Computed values

| formula | symmetry | case | method | magnetic moment on the In atom [μ_B] | trace of the relaxation volume tensor [Å³] | closest In-Ti contact [Å] | closest In-N contact [Å] |
|---|---|---|---|---|---|---|---|
| Ti2N | P42/mnm | interstitial In | r2SCAN meta-GGA | 0 | 18.6 | 2.41 | 2.68 |